Relaxed structures from a DFT study of these cases:
- an O vacancy with added H near the interface of orthorhombic HfO2(100) on amorphous SiO2
- an O vacancy near the interface of orthorhombic HfO2(100) on amorphous SiO2

They can include metastable forms and reference structures, such as a clean host or a free molecule. Learned potentials proposed many of the starting structures, and made any amorphous part.

A periodic cell (HHf50O173Si37, charge -3), relaxed in r2SCAN:
261
Lattice="11.2608 0 0 0.0512 11.2991 0 0 0 25.829" pbc="T T T"
O 11.176 10.223 0.04
O 2.876 5.98 0.119
O 9.656 7.968 0.079
O 6.735 1.01 0.193
O 9.3 1.9 0.229
O 4.935 7.562 0.183
O 0.378 6.787 0.304
O 7.253 8.77 0.26
O 4.82 4.063 0.376
O 2.471 10.9 0.384
Hf 9.099 4.09 0.887
Hf 2.403 1.853 0.965
Hf 1.1 4.997 1.027
Hf 3.57 9.28 1.097
Hf 11.236 8.576 1.212
Hf 4.597 5.789 1.275
Hf 6.848 10.564 1.314
Hf 10.445 0.667 1.436
Hf 5.878 2.764 1.368
Hf 8.16 7.3 1.55
O 8.83 10.799 1.714
O 4.22 1.572 1.775
O 10.921 3.589 1.768
O 6.537 6.097 1.774
O 1.869 8.4 1.865
O 5.228 10.038 2.343
O 7.662 3.302 2.407
O 9.021 5.443 2.445
O 0.982 1.094 2.451
O 2.038 3.377 2.453
O 3.118 5.55 2.599
O 4.176 7.818 2.627
O 9.899 7.952 2.613
O 11.027 10.223 2.672
O 6.457 0.979 2.761
O 7.446 9.027 2.825
O 0.67 6.114 2.928
O 5.247 4.043 2.964
O 2.997 10.648 3.018
O 9.778 1.638 3.129
Hf 4.584 0.464 3.59
Hf 0.254 2.865 3.613
Hf 7.107 5.212 3.599
Hf 2.41 7.297 3.591
Hf 9.266 9.733 3.685
Hf 5.734 8.438 3.921
Hf 7.906 1.851 4.013
Hf 3.438 4.061 3.995
Hf 10.137 6.33 3.994
Hf 1.267 10.859 3.982
O 3.497 1.962 4.44
O 10.3 4.209 4.521
O 5.686 6.411 4.482
O 1.255 8.758 4.493
O 8.125 11.106 4.563
O 0.517 1.308 5.017
O 5.097 10.292 4.976
O 7.268 3.586 5.065
O 2.73 5.811 5.09
O 9.508 8.152 5.077
O 1.676 3.55 5.215
O 3.916 8.056 5.218
O 6.171 1.303 5.33
O 8.48 5.774 5.271
O 10.712 10.366 5.266
O 4.619 4.223 5.742
O 0.151 6.535 5.708
O 6.931 8.766 5.65
O 2.493 11.066 5.699
O 9.131 2.028 5.768
Hf 4.552 6.321 6.244
Hf 0.079 8.606 6.241
Hf 6.846 10.85 6.243
Hf 2.309 1.817 6.253
Hf 9.08 4.059 6.293
Hf 3.667 9.641 6.55
Hf 10.325 0.641 6.606
Hf 5.857 2.888 6.636
Hf 1.339 5.141 6.617
Hf 8.114 7.408 6.578
O 6.401 6.214 7.103
O 1.913 8.537 7.137
O 4.127 1.742 7.16
O 10.912 3.972 7.165
O 8.652 10.79 7.174
O 0.842 1.142 7.573
O 9.886 7.939 7.634
O 5.397 10.208 7.586
O 7.619 3.433 7.728
O 3.132 5.651 7.67
O 8.749 5.68 7.845
O 4.282 7.946 7.816
O 11.018 10.179 7.84
O 1.998 3.388 7.901
O 6.508 1.161 7.974
O 0.769 6.255 8.347
O 7.508 8.556 8.305
O 3.076 10.785 8.329
O 9.742 1.76 8.428
O 5.247 3.963 8.418
Hf 2.515 7.407 8.827
Hf 4.708 0.656 8.907
Hf 0.195 2.895 8.921
Hf 6.929 5.209 8.886
Hf 9.229 9.711 8.88
Hf 10.169 6.427 9.181
Hf 5.702 8.674 9.234
Hf 1.251 10.799 9.155
Hf 7.904 1.925 9.349
Hf 3.422 4.057 9.303
O 5.669 6.575 9.681
O 1.286 8.726 9.736
O 10.256 4.33 9.808
O 3.546 2.02 9.925
O 8.304 11.232 9.97
O 0.634 1.236 10.07
O 5.22 10.442 10.137
O 2.73 5.832 10.245
O 9.496 8.147 10.187
O 7.264 3.709 10.406
O 8.357 5.958 10.39
O 10.728 10.309 10.413
O 3.862 8.178 10.482
O 6.158 1.454 10.634
O 1.587 3.573 10.578
O 11.206 6.539 11.032
O 6.948 8.911 10.953
O 2.466 10.968 10.983
O 4.621 4.294 11.062
O 9.107 2.217 11.174
Hf 2.19 1.615 11.444
Hf 4.443 6.397 11.427
Hf 9.02 4.282 11.467
Hf 0.261 8.612 11.514
Hf 9.914 0.393 11.668
Hf 6.643 10.91 11.659
Hf 1.269 5.322 11.828
Hf 8.219 7.563 11.799
Hf 5.888 3.056 12.094
O 6.366 6.351 12.148
H 1.926 7.776 12.146
Hf 3.14 9.38 12.157
O 0.297 1.519 12.549
O 10.814 4.042 12.51
O 8.381 11.046 12.575
O 3.074 5.726 12.886
O 9.862 8.231 12.857
O 3.414 1.175 12.988
O 8.772 5.827 12.978
O 5.03 10.419 12.965
O 10.909 10.421 13.045
O 6.051 1.287 13.143
O 4.582 7.72 13.146
O 1.887 3.346 13.242
O 7.454 3.813 13.217
Si 0.289 2.896 13.353
Si 6.076 7.239 13.538
O 7.257 8.291 13.523
O 4.572 3.473 13.632
Si 4.711 0.543 13.719
O 0.823 5.942 13.756
Si 10.269 9.31 14.011
Si 7.794 5.17 14.109
O 2.649 9.757 14.096
Si 2.305 6.095 14.334
Si 3.157 3.517 14.356
O 6.477 6.035 14.612
O 11.01 2.696 14.826
O 0.275 8.673 14.806
O 9.144 9.605 15.144
O 2.845 4.854 15.224
O 2.539 7.41 15.229
Si 1.852 8.882 15.154
O 4.693 0.647 15.373
O 2.811 2.353 15.455
O 8.676 4.975 15.461
O 0.375 0.298 15.95
Si 11.035 1.777 16.141
Si 4.049 1.809 16.324
O 5.014 3.125 16.518
O 9.481 7.344 16.461
O 9.48 1.576 16.554
Si 9.177 8.934 16.618
Si 9.375 5.753 16.697
O 1.785 9.514 16.676
O 10.775 5.008 17.046
Si 0.562 10.469 17.125
O 0.551 2.626 17.283
O 7.461 3.063 17.285
O 7.749 9.134 17.416
O 10.413 9.671 17.395
Si 5.996 3.556 17.718
O 3.632 1.384 17.849
Si 8.661 2.151 17.813
Si 11.043 3.793 18.097
O 6.049 5.131 18.13
O 8.592 5.535 18.083
O 0.828 0.015 18.478
O 8.034 0.916 18.634
O 9.692 3.068 18.676
Si 7.042 8.881 18.875
O 5.54 2.715 19.022
Si 7.3 5.774 18.979
O 5.429 9.024 19.151
Si 4.219 1.829 19.311
O 0.653 4.297 19.335
O 7.284 7.347 19.272
O 1.261 6.87 19.67
O 7.755 9.91 19.9
Si 0.326 10.929 19.948
Si 8.402 0.062 19.951
O 0.565 9.351 20.023
O 4.676 0.509 20.099
O 10.027 11.21 20.055
O 3.274 2.648 20.363
O 7.451 5.026 20.394
Si 1.14 5.41 20.37
O 3.073 8.681 20.405
Si 1.53 8.204 20.557
Si 4.679 8.749 20.59
O 2.611 5.076 20.91
O 0.968 0.463 21.123
O 7.936 0.888 21.229
O 5.066 4.339 21.165
O 5.211 7.401 21.308
Si 3.555 3.886 21.419
O 0.15 5.514 21.647
Si 4.661 0.157 21.688
Si 6.564 4.591 21.674
O 5.066 9.892 21.674
O 1.019 7.935 22.066
O 7.21 3.239 22.242
O 3.233 0.403 22.323
Si 7.208 1.646 22.424
O 5.705 1.069 22.509
Si 1.672 0.672 22.557
O 6.495 5.74 22.805
Si 0.427 6.612 22.83
Si 5.462 6.994 22.871
O 3.384 3.656 23.01
O 1.394 2.162 23.117
O 4.069 6.649 23.577
O 10.341 6.783 23.681
O 6.173 8.188 23.707
O 1.222 10.888 23.651
O 8.047 1.353 23.765
O 1.624 6.191 23.796
Si 2.51 2.852 24.139
Si 2.824 6.937 24.627
O 3.301 1.707 24.921
O 2.669 8.468 25.09
Si 5.883 8.614 25.236
Si 7.884 1.867 25.278
Si 10.133 6.451 25.289
Si 1.165 11.052 25.253
O 1.888 3.579 25.49
O 10.665 4.809 25.511
O 7.383 3.372 25.593
O 5.205 10.038 25.592
O 0.618 1.234 25.738
O 8.591 5.882 25.768

A periodic cell (HHf50O173Si37, charge -2, net moment 1 μB), relaxed in r2SCAN:
261
Lattice="11.2608 0 0 0.0512 11.2991 0 0 0 25.829" pbc="T T T"
O 11.175 10.213 0.04
O 2.891 5.985 0.135
O 9.656 7.963 0.057
O 6.736 1.006 0.189
O 4.948 7.581 0.207
O 9.294 1.889 0.26
O 0.374 6.78 0.315
O 7.26 8.794 0.265
O 4.852 4.096 0.381
O 2.466 10.901 0.39
Hf 9.102 4.09 0.906
Hf 2.398 1.847 0.962
Hf 1.11 4.984 1.003
Hf 3.562 9.277 1.088
Hf 11.236 8.574 1.216
Hf 4.615 5.808 1.292
Hf 6.836 10.587 1.323
Hf 10.441 0.639 1.446
Hf 5.884 2.771 1.359
Hf 8.184 7.317 1.488
O 8.805 10.753 1.746
O 4.218 1.595 1.785
O 10.912 3.617 1.789
O 6.557 6.142 1.82
O 1.863 8.41 1.869
O 7.662 3.306 2.406
O 2.034 3.384 2.446
O 5.242 10.056 2.382
O 0.968 1.094 2.456
O 8.989 5.469 2.475
O 3.137 5.564 2.61
O 4.16 7.852 2.646
O 9.883 7.931 2.6
O 6.457 0.992 2.745
O 11.015 10.207 2.68
O 0.686 6.117 2.933
O 7.43 8.872 2.893
O 5.26 4.06 2.971
O 3.001 10.674 3.038
O 9.773 1.632 3.124
Hf 4.583 0.512 3.601
Hf 0.258 2.859 3.614
Hf 7.095 5.165 3.608
Hf 2.402 7.304 3.603
Hf 9.248 9.709 3.71
Hf 7.908 1.841 4.015
Hf 3.426 4.076 3.999
Hf 10.2 6.309 4.01
Hf 5.637 8.557 3.962
Hf 1.261 10.856 3.991
O 3.489 1.982 4.453
O 10.304 4.216 4.522
O 5.783 6.507 4.481
O 1.243 8.761 4.494
O 8.083 11.09 4.551
O 0.508 1.309 5.025
O 7.267 3.583 5.045
O 5.058 10.325 5.012
O 2.74 5.82 5.087
O 9.502 8.118 5.063
O 1.674 3.556 5.213
O 8.464 5.796 5.234
O 3.914 8.07 5.238
O 6.14 1.314 5.299
O 10.683 10.362 5.26
O 4.64 4.259 5.717
O 0.166 6.534 5.7
O 6.92 8.793 5.673
O 2.469 11.066 5.718
O 9.116 2.029 5.761
Hf 2.302 1.819 6.267
Hf 9.069 4.072 6.293
Hf 4.569 6.334 6.257
Hf 0.069 8.615 6.255
Hf 6.824 10.885 6.269
Hf 10.323 0.654 6.616
Hf 5.825 2.885 6.641
Hf 1.353 5.138 6.629
Hf 8.086 7.407 6.59
Hf 3.645 9.656 6.602
O 6.407 6.207 7.119
O 1.908 8.552 7.131
O 4.109 1.735 7.179
O 10.899 3.979 7.173
O 8.64 10.796 7.161
O 0.849 1.142 7.585
O 9.862 7.951 7.63
O 5.408 10.201 7.637
O 7.573 3.451 7.688
O 3.136 5.657 7.652
O 8.786 5.665 7.828
O 4.272 7.945 7.828
O 10.998 10.187 7.815
O 6.508 1.167 7.927
O 1.978 3.394 7.911
O 0.764 6.295 8.302
O 7.5 8.533 8.336
O 9.743 1.77 8.405
O 5.222 3.937 8.425
O 3.085 10.776 8.357
Hf 2.503 7.399 8.842
Hf 4.749 0.635 8.938
Hf 0.186 2.896 8.931
Hf 6.958 5.17 8.907
Hf 9.178 9.732 8.853
Hf 1.244 10.814 9.132
Hf 10.194 6.436 9.173
Hf 3.416 4.007 9.338
Hf 5.681 8.644 9.278
Hf 7.892 1.999 9.355
O 5.667 6.561 9.691
O 1.242 8.754 9.683
O 3.507 1.928 9.94
O 10.513 4.461 9.921
O 8.256 11.229 9.965
O 0.575 1.233 10.091
O 2.68 5.8 10.211
O 9.567 8.168 10.226
O 5.12 10.402 10.237
O 8.387 5.97 10.347
O 10.663 10.356 10.329
O 7.071 3.737 10.514
O 3.823 8.138 10.49
O 6.128 1.427 10.601
O 1.624 3.483 10.612
O 0.094 6.679 11.008
O 6.963 8.912 10.962
O 9.079 2.196 11.148
O 4.532 4.27 11.092
O 2.239 10.836 11.063
Hf 8.966 4.22 11.39
Hf 4.412 6.356 11.433
Hf 0.11 8.722 11.391
Hf 2.158 1.532 11.476
Hf 9.922 0.421 11.637
Hf 6.703 10.926 11.634
Hf 1.143 5.21 11.765
Hf 8.201 7.519 11.812
Hf 5.857 3.048 12.118
O 6.347 6.307 12.143
Hf 3.381 9.385 12.218
H 1.795 8.24 12.257
O 10.768 3.959 12.499
O 0.256 1.457 12.608
O 8.44 11.022 12.58
O 2.904 5.8 12.777
O 9.864 8.167 12.847
O 3.481 1.099 12.94
O 8.749 5.782 12.928
O 10.978 10.287 12.904
O 5.146 10.365 13.041
O 6.1 1.26 13.126
O 1.856 3.274 13.248
O 7.451 3.751 13.241
O 4.611 7.672 13.19
Si 0.251 2.857 13.387
O 7.284 8.216 13.536
O 4.526 3.473 13.637
Si 6.099 7.164 13.561
Si 4.774 0.52 13.729
O 0.708 5.883 13.705
Si 10.29 9.263 13.975
Si 7.829 5.109 14.098
O 2.644 9.774 14.06
Si 2.188 6.091 14.266
Si 3.114 3.5 14.36
O 6.504 5.96 14.618
O 0.283 8.684 14.805
O 10.984 2.69 14.864
Si 1.863 8.882 15.123
O 9.175 9.614 15.101
O 2.776 4.866 15.152
O 2.491 7.39 15.16
O 4.725 0.663 15.371
O 8.743 4.958 15.432
O 2.807 2.339 15.465
O 0.39 0.299 15.95
Si 11.029 1.764 16.177
Si 4.065 1.819 16.325
O 9.5 7.35 16.414
O 5.008 3.15 16.506
O 9.482 1.542 16.602
Si 9.201 8.939 16.585
O 1.822 9.51 16.643
Si 9.405 5.759 16.673
O 10.803 5.024 17.054
Si 0.597 10.454 17.11
O 0.547 2.618 17.311
O 7.462 3.084 17.256
O 7.777 9.142 17.393
O 10.443 9.662 17.366
Si 6 3.584 17.699
O 3.658 1.386 17.846
Si 8.648 2.175 17.825
O 8.597 5.558 18.046
Si 11.048 3.806 18.106
O 6.056 5.159 18.109
O 0.946 11.271 18.471
O 7.985 0.975 18.669
O 9.681 3.104 18.674
Si 7.068 8.896 18.856
O 5.545 2.752 19.008
Si 7.313 5.793 18.955
O 5.454 9.04 19.145
Si 4.241 1.846 19.306
O 0.666 4.3 19.342
O 7.304 7.363 19.263
O 1.279 6.879 19.672
Si 8.418 0.083 19.941
O 7.787 9.924 19.877
Si 0.342 10.926 19.932
O 10.05 11.26 19.966
O 4.713 0.533 20.098
O 0.54 9.345 20.057
O 3.288 2.653 20.361
O 7.46 5.035 20.367
Si 1.162 5.417 20.367
O 3.082 8.711 20.387
Si 1.546 8.214 20.558
Si 4.692 8.768 20.578
O 2.635 5.085 20.909
O 0.971 0.455 21.122
O 5.084 4.337 21.178
O 7.991 0.861 21.263
O 5.206 7.418 21.309
Si 3.571 3.889 21.416
Si 4.683 0.174 21.683
Si 6.59 4.599 21.657
O 0.176 5.515 21.65
O 5.079 9.907 21.668
O 1.07 7.929 22.079
O 7.245 3.246 22.223
O 3.251 0.421 22.318
Si 7.237 1.654 22.418
Si 1.685 0.666 22.547
O 5.731 1.081 22.508
O 6.521 5.756 22.786
Si 0.456 6.611 22.827
Si 5.476 7 22.863
O 3.388 3.655 23.009
O 1.399 2.15 23.125
O 4.093 6.644 23.593
O 10.364 6.779 23.676
O 6.175 8.196 23.717
O 1.241 10.883 23.652
O 8.066 1.369 23.772
O 1.635 6.185 23.818
Si 2.519 2.846 24.131
Si 2.843 6.931 24.631
O 3.311 1.712 24.935
O 2.687 8.463 25.104
Si 5.886 8.628 25.24
Si 1.161 11.052 25.248
Si 7.894 1.867 25.281
Si 10.149 6.439 25.274
O 1.89 3.574 25.487
O 10.668 4.797 25.507
O 7.394 3.371 25.604
O 5.209 10.051 25.618
O 0.608 1.227 25.747
O 8.6 5.874 25.767

A periodic cell (HHf50O173Si37, charge -1), relaxed in r2SCAN:
261
Lattice="11.2608 0 0 0.0512 11.2991 0 0 0 25.829" pbc="T T T"
O 9.644 7.988 0.012
O 11.161 10.225 0.025
O 6.698 1.086 0.137
O 2.877 6.016 0.172
O 4.933 7.637 0.227
O 9.267 1.92 0.312
O 0.346 6.78 0.327
O 7.234 8.853 0.269
O 4.854 4.151 0.403
O 2.444 10.919 0.392
Hf 2.39 1.847 0.958
Hf 9.069 4.132 0.96
Hf 1.093 4.975 0.981
Hf 3.545 9.3 1.105
Hf 11.248 8.589 1.199
Hf 4.615 5.867 1.309
Hf 6.797 10.7 1.262
Hf 10.42 0.619 1.442
Hf 5.866 2.804 1.353
Hf 8.192 7.392 1.41
O 8.749 10.712 1.743
O 4.213 1.608 1.786
O 10.86 3.695 1.844
O 6.557 6.19 1.864
O 1.853 8.424 1.884
O 0.944 1.095 2.447
O 7.658 3.328 2.411
O 2.005 3.395 2.436
O 5.312 10.057 2.405
O 3.179 5.567 2.648
O 8.857 5.593 2.568
O 9.885 7.911 2.559
O 6.455 1.024 2.712
O 4.148 7.879 2.655
O 10.991 10.201 2.67
O 0.705 6.112 2.939
O 5.269 4.027 3.009
O 7.472 8.631 3
O 3.018 10.677 3.024
O 9.758 1.624 3.116
Hf 4.593 0.53 3.619
Hf 0.248 2.848 3.62
Hf 7.027 5.109 3.643
Hf 2.414 7.301 3.628
Hf 9.233 9.667 3.72
Hf 7.908 1.821 4.02
Hf 3.401 4.07 4.022
Hf 10.257 6.287 4.024
Hf 5.627 8.565 3.982
Hf 1.264 10.841 3.986
O 3.47 1.975 4.463
O 10.28 4.223 4.523
O 5.786 6.5 4.468
O 1.237 8.749 4.488
O 8.048 11.062 4.52
O 0.496 1.291 5.01
O 7.249 3.566 5.029
O 9.512 8.082 5.049
O 5.029 10.329 5.035
O 2.718 5.81 5.105
O 1.643 3.546 5.215
O 8.411 5.822 5.189
O 10.672 10.329 5.234
O 6.115 1.307 5.273
O 3.918 8.055 5.254
O 4.632 4.26 5.711
O 0.155 6.506 5.716
O 6.889 8.791 5.699
O 2.444 11.05 5.723
O 9.1 2.026 5.761
Hf 2.262 1.816 6.299
Hf 9.028 4.097 6.287
Hf 4.554 6.328 6.287
Hf 0.069 8.595 6.264
Hf 6.797 10.884 6.282
Hf 10.307 0.615 6.581
Hf 8.072 7.41 6.603
Hf 3.628 9.653 6.628
Hf 5.784 2.868 6.659
Hf 1.35 5.108 6.673
O 6.403 6.199 7.111
O 1.912 8.534 7.108
O 8.624 10.733 7.112
O 4.08 1.722 7.206
O 10.84 3.959 7.198
O 0.813 1.122 7.571
O 7.537 3.45 7.646
O 3.127 5.649 7.648
O 9.848 7.961 7.633
O 5.404 10.195 7.69
O 8.799 5.684 7.802
O 10.999 10.165 7.788
O 6.505 1.157 7.899
O 1.919 3.393 7.928
O 4.25 7.945 7.857
O 0.749 6.321 8.283
O 9.714 1.552 8.393
O 5.203 3.918 8.427
O 7.487 8.518 8.355
O 3.068 10.774 8.374
Hf 9.16 9.749 8.843
Hf 6.983 5.15 8.905
Hf 2.476 7.399 8.858
Hf 4.76 0.627 8.958
Hf 11.186 2.902 8.965
Hf 1.206 10.86 9.095
Hf 10.2 6.489 9.197
Hf 7.936 2.024 9.338
Hf 3.369 3.965 9.342
Hf 5.674 8.63 9.307
O 1.232 8.793 9.634
O 5.669 6.564 9.668
O 3.501 1.875 9.974
O 8.197 11.194 9.963
O 0.602 1.274 10.098
O 10.763 4.616 10.118
O 2.688 5.782 10.168
O 9.576 8.204 10.237
O 8.417 5.973 10.313
O 5.015 10.399 10.343
O 10.648 10.402 10.302
O 7.093 3.739 10.499
O 6.14 1.426 10.567
O 3.801 8.144 10.55
O 1.713 3.47 10.712
O 0.181 6.798 10.994
O 6.941 8.907 10.959
O 4.56 4.261 11.075
O 2.14 10.771 11.108
O 9.059 2.139 11.197
Hf 9.017 4.18 11.316
Hf 4.414 6.324 11.403
Hf 0.149 8.787 11.369
Hf 2.138 1.565 11.499
Hf 6.755 10.929 11.613
Hf 9.93 0.403 11.681
Hf 1.062 5.198 11.725
Hf 8.215 7.514 11.82
Hf 5.876 3.035 12.082
O 6.343 6.311 12.109
H 1.883 8.394 12.201
Hf 3.489 9.599 12.153
O 10.744 3.914 12.546
O 0.242 1.432 12.631
O 8.458 10.957 12.601
O 2.878 5.826 12.711
O 9.89 8.17 12.825
O 3.498 0.839 12.869
O 8.741 5.778 12.894
O 11.007 10.282 12.913
O 6.119 1.232 13.084
O 4.588 7.685 13.117
O 5.248 10.299 13.098
O 7.426 3.746 13.225
O 1.851 3.173 13.282
Si 0.231 2.822 13.433
Si 6.073 7.169 13.523
O 7.278 8.203 13.521
O 4.477 3.323 13.577
Si 4.833 0.478 13.739
O 0.705 5.835 13.692
Si 10.321 9.24 13.974
O 2.709 9.759 14.004
Si 7.81 5.111 14.063
Si 2.197 6.064 14.216
Si 3.107 3.443 14.367
O 6.469 5.954 14.572
O 0.34 8.663 14.762
O 10.971 2.649 14.909
O 2.813 4.845 15.095
O 2.531 7.368 15.091
Si 1.921 8.866 15.069
O 9.222 9.592 15.11
O 4.767 0.664 15.367
O 8.711 4.967 15.408
O 2.819 2.301 15.491
O 0.412 0.27 15.967
Si 11.029 1.72 16.22
Si 4.097 1.806 16.336
O 9.528 7.326 16.398
O 5.02 3.152 16.493
Si 9.249 8.914 16.596
O 1.894 9.494 16.586
O 9.485 1.483 16.651
Si 9.403 5.737 16.652
O 10.791 4.973 17.017
Si 0.663 10.408 17.102
O 7.472 3.078 17.238
O 0.544 2.578 17.352
O 7.834 9.141 17.415
O 10.519 9.602 17.364
Si 6.016 3.596 17.684
Si 8.638 2.163 17.843
O 3.706 1.363 17.855
O 8.612 5.56 18.041
Si 11.037 3.789 18.108
O 6.076 5.171 18.089
O 1.039 11.191 18.475
O 7.942 0.995 18.706
O 9.668 3.101 18.685
Si 7.328 5.799 18.948
Si 7.105 8.903 18.873
O 5.556 2.781 19.003
O 5.488 9.06 19.163
Si 4.273 1.853 19.311
O 0.655 4.319 19.329
O 7.319 7.366 19.271
O 1.277 6.894 19.677
O 10.034 0.013 19.874
Si 8.447 0.093 19.945
O 7.833 9.924 19.898
Si 0.366 10.922 19.921
O 4.766 0.558 20.12
O 0.508 9.343 20.131
O 3.299 2.653 20.355
O 7.461 5.044 20.365
Si 1.161 5.425 20.358
O 3.083 8.735 20.368
Si 1.554 8.222 20.571
Si 4.694 8.783 20.577
O 2.632 5.086 20.9
O 0.986 0.465 21.11
O 5.082 4.348 21.177
O 8.062 0.848 21.297
O 5.184 7.427 21.321
Si 3.571 3.894 21.405
Si 4.709 0.186 21.699
Si 6.589 4.609 21.651
O 0.185 5.511 21.652
O 5.068 9.912 21.683
O 1.127 7.906 22.104
O 7.246 3.251 22.207
O 3.273 0.46 22.325
Si 7.275 1.66 22.416
Si 1.7 0.679 22.533
O 5.781 1.058 22.534
O 6.508 5.763 22.79
Si 0.471 6.598 22.829
Si 5.463 7.007 22.869
O 3.387 3.665 23.004
O 1.397 2.156 23.126
O 4.086 6.664 23.625
O 1.253 10.897 23.644
O 10.368 6.77 23.668
O 6.165 8.206 23.73
O 8.114 1.425 23.779
O 1.624 6.17 23.857
Si 2.516 2.857 24.121
Si 2.828 6.943 24.65
O 3.309 1.734 24.945
O 2.658 8.476 25.13
Si 5.859 8.674 25.234
Si 1.148 11.071 25.235
Si 7.903 1.935 25.271
Si 10.148 6.441 25.26
O 1.878 3.584 25.482
O 10.638 4.795 25.513
O 7.408 3.436 25.609
O 5.187 10.101 25.611
O 0.581 1.239 25.749
O 8.595 5.899 25.794
